Calculated properties

| crystal | symmetry | case | functional | remark | result |
|---|---|---|---|---|---|
| Y5Ir2 | #15 | crystal structure from r²SCAN, cell edges b, c, a in order of increasing length | LAK + Boltzmann transport with a constant relaxation time | the same calculation in r2SCAN missed its lab check on Hall coefficients for a constant mean free path; a component's sign depends on the scattering that is assumed | orientationally averaged weak-field ordinary Hall coefficient at 295 K -5.10 ×10⁻¹⁰ m³/C |
| CsCl-type CaPd | - | r²SCAN geometry | LAK + Boltzmann transport with a constant relaxation time | the same calculation in r2SCAN missed its lab check on Hall coefficients for a constant mean free path | low-field Hall coefficient R0 at T = 295 K -3.83 ×10⁻¹⁰ m³/C |
| YPtAl | #62 | r2SCAN-relaxed structure, b < a < c | PBEsol + Boltzmann transport with a constant relaxation time | the same calculation in r2SCAN missed its lab check on Hall coefficients for a constant mean free path; the mean Hall coefficient's sign depends on the scattering that is assumed | weak-field ordinary Hall coefficient at 295 K with the magnetic field along the a axis 3.64 ×10⁻¹⁰ m³/C; ordinary Hall effect (OHE) coefficient in a weak b-axis magnetic field at 295 K (negative for electrons) 0.779 ×10⁻¹⁰ m³/C; RH (ordinary, B → 0, B ∥ c, T = 295 K, negative if electron-like) 4.39 ×10⁻¹⁰ m³/C; orientationally averaged weak-field ordinary Hall coefficient at 295 K 2.93 ×10⁻¹⁰ m³/C |
| ZrNbP | #62 | r2SCAN-relaxed structure, b < a < c | r²SCAN + spin-orbit coupling + Boltzmann transport with a constant mean free path | the same calculation in r2SCAN missed its lab check | weak-field ordinary Hall coefficient at 295 K with the magnetic field along the a axis -2.74 ×10⁻¹⁰ m³/C; ordinary Hall effect (OHE) coefficient in a weak b-axis magnetic field at 295 K (negative for electrons) -2.38 ×10⁻¹⁰ m³/C; RH (ordinary, B → 0, B ∥ c, T = 295 K, negative if electron-like) -7.64 ×10⁻¹⁰ m³/C; orientationally averaged weak-field ordinary Hall coefficient at 295 K -4.26 ×10⁻¹⁰ m³/C |
| D022 HfGa3 | I4/mmm | r2SCAN structure | r²SCAN + spin-orbit coupling + Boltzmann transport with a constant mean free path | the same calculation in r2SCAN missed its lab check; the mean Hall coefficient's sign depends on the scattering that is assumed | weak-field ordinary Hall coefficient at 295 K with the magnetic field along the a axis 2.30 ×10⁻¹⁰ m³/C; RH (ordinary, B → 0, B ∥ c, T = 295 K, negative if electron-like) 2.42 ×10⁻¹⁰ m³/C; orientationally averaged weak-field ordinary Hall coefficient at 295 K 2.34 ×10⁻¹⁰ m³/C |
| YPb3 | #221 | r²SCAN geometry | HSE06 + Boltzmann transport with a constant relaxation time | the same calculation in r2SCAN missed its lab check on Hall coefficients for a constant mean free path | low-field Hall coefficient R0 at T = 295 K 0.666 ×10⁻¹⁰ m³/C |
| SrIr2B2 | #70 | relaxed using the r2SCAN functional, a the shortest axis and c the longest | r²SCAN + Boltzmann transport with a constant mean free path | this method missed its lab check; the mean Hall coefficient's sign depends on the scattering that is assumed; so anisotropic that a polycrystal's value can lie far from the mean | weak-field ordinary Hall coefficient at 295 K with the magnetic field along the a axis 24.7 ×10⁻¹⁰ m³/C; ordinary Hall effect (OHE) coefficient in a weak b-axis magnetic field at 295 K (negative for electrons) 5.21 ×10⁻¹⁰ m³/C; RH (ordinary, B → 0, B ∥ c, T = 295 K, negative if electron-like) -9.60 ×10⁻¹⁰ m³/C; orientationally averaged weak-field ordinary Hall coefficient at 295 K 6.76 ×10⁻¹⁰ m³/C |
| hexagonal ScRuSi | - | r²SCAN geometry | LAK + Boltzmann transport with a constant mean free path | the same calculation in r2SCAN missed its lab check; the mean Hall coefficient's sign depends on the scattering that is assumed; so anisotropic that a polycrystal's value can lie far from the mean | weak-field ordinary Hall coefficient at 295 K with the magnetic field along the a axis 0.297 ×10⁻¹⁰ m³/C; RH (ordinary, B → 0, B ∥ c, T = 295 K, negative if electron-like) 3.69 ×10⁻¹⁰ m³/C; orientationally averaged weak-field ordinary Hall coefficient at 295 K 1.43 ×10⁻¹⁰ m³/C |
| Bi2Ir2O7 | #227 | r²SCAN geometry | r²SCAN + Boltzmann transport with a constant mean free path | this method missed its lab check | low-field Hall coefficient R0 at T = 295 K 4.48 ×10⁻¹⁰ m³/C |
| NbPS | #71 | relaxed using the r2SCAN functional, a the shortest axis and c the longest | r²SCAN + Boltzmann transport with a constant relaxation time | this method missed its lab check on Hall coefficients for a constant mean free path; so anisotropic that a polycrystal's value can lie far from the mean | weak-field ordinary Hall coefficient at 295 K with the magnetic field along the a axis 0.882 ×10⁻¹⁰ m³/C; ordinary Hall effect (OHE) coefficient in a weak b-axis magnetic field at 295 K (negative for electrons) -7.89 ×10⁻¹⁰ m³/C; RH (ordinary, B → 0, B ∥ c, T = 295 K, negative if electron-like) -3.50 ×10⁻¹⁰ m³/C; orientationally averaged weak-field ordinary Hall coefficient at 295 K -3.50 ×10⁻¹⁰ m³/C |
| BaRu2Ge2 | Fddd | r2SCAN structure, axes a < b < c | r²SCAN + Boltzmann transport with a constant relaxation time | this method missed its lab check on Hall coefficients for a constant mean free path; the mean Hall coefficient's sign depends on the scattering that is assumed; so anisotropic that a polycrystal's value can lie far from the mean | weak-field ordinary Hall coefficient at 295 K with the magnetic field along the a axis 14.5 ×10⁻¹⁰ m³/C; ordinary Hall effect (OHE) coefficient in a weak b-axis magnetic field at 295 K (negative for electrons) -7.32 ×10⁻¹⁰ m³/C; RH (ordinary, B → 0, B ∥ c, T = 295 K, negative if electron-like) -28.8 ×10⁻¹⁰ m³/C; orientationally averaged weak-field ordinary Hall coefficient at 295 K -7.19 ×10⁻¹⁰ m³/C |
| TaPtTe5 | #63 | relaxed using the r2SCAN functional, a the shortest axis and c the longest | LAK + Boltzmann transport with a constant mean free path | the same calculation in r2SCAN missed its lab check; without dispersion, so weakly bound layers or chains may lie too far apart; so anisotropic that a polycrystal's value can lie far from the mean; numerically unsure, as it hardly conducts in one direction | weak-field ordinary Hall coefficient at 295 K with the magnetic field along the a axis 50.0 ×10⁻¹⁰ m³/C; ordinary Hall effect (OHE) coefficient in a weak b-axis magnetic field at 295 K (negative for electrons) 7.72 ×10⁻¹⁰ m³/C; RH (ordinary, B → 0, B ∥ c, T = 295 K, negative if electron-like) 14.4 ×10⁻¹⁰ m³/C; orientationally averaged weak-field ordinary Hall coefficient at 295 K 24.0 ×10⁻¹⁰ m³/C |
| SrHg2Sn2 | #12 | crystal structure from r²SCAN, cell edges b, c, a in order of increasing length | LAK + Boltzmann transport with a constant relaxation time | the same calculation in r2SCAN missed its lab check on Hall coefficients for a constant mean free path; a component's sign depends on the scattering that is assumed | orientationally averaged weak-field ordinary Hall coefficient at 295 K -0.607 ×10⁻¹⁰ m³/C |
| Nb5Pt3O | #193 | r²SCAN geometry | HSE06 + Boltzmann transport with a constant relaxation time | the same calculation in r2SCAN missed its lab check on Hall coefficients for a constant mean free path; the mean Hall coefficient's sign depends on the scattering that is assumed; may not be converged; so anisotropic that a polycrystal's value can lie far from the mean | weak-field ordinary Hall coefficient at 295 K with the magnetic field along the a axis 0.999 ×10⁻¹⁰ m³/C; RH (ordinary, B → 0, B ∥ c, T = 295 K, negative if electron-like) -5.51 ×10⁻¹⁰ m³/C; orientationally averaged weak-field ordinary Hall coefficient at 295 K -1.17 ×10⁻¹⁰ m³/C |
| ReGa3 | #136 | r²SCAN geometry | r²SCAN + spin-orbit coupling + Boltzmann transport with a constant relaxation time | the same calculation in r2SCAN missed its lab check on Hall coefficients for a constant mean free path | weak-field ordinary Hall coefficient at 295 K with the magnetic field along the a axis 9.74 ×10⁻¹⁰ m³/C; RH (ordinary, B → 0, B ∥ c, T = 295 K, negative if electron-like) -38.1 ×10⁻¹⁰ m³/C; orientationally averaged weak-field ordinary Hall coefficient at 295 K -6.22 ×10⁻¹⁰ m³/C |
| La6Pd13Zn4 | #229 | r²SCAN geometry | LAK + Boltzmann transport with a constant relaxation time | the same calculation in r2SCAN missed its lab check on Hall coefficients for a constant mean free path | low-field Hall coefficient R0 at T = 295 K 4.89 ×10⁻¹⁰ m³/C |